{"formula": "monoclinic H2MgO2", "sg": "Cm", "xc": "r²SCAN", "mean distance from Mg to its 6 nearest neighbours [Å]": 2.110}